| crystal | space group | case | functional | calculated energy gap [eV] | measured |
|---|---|---|---|---|---|
| monoclinic TiPt₂CuAl₂ | P2/m | - | HSE06 | 0.00 | - |
| CuInS2 | R3m | (11-20) surface, 5.8 Å film | r2SCAN+D4 | 0.39 | bulk CuInS2 (tetragonal, I-42d): band gap = 1.5 eV (direct) |
| monoclinic HgZn₂S₃(110) | P2₁ | 11.4 Å thick | HISS | 3.04 | - |
| tetragonal CoAg₃Zn₄ | P4/mmm | - | HISS | 0.00 | - |